löllingite (iron diarsenide) | Slack's formula on r2SCAN's elastic constants | κL (Slack, 300 K): 63.7 W m-1 K-1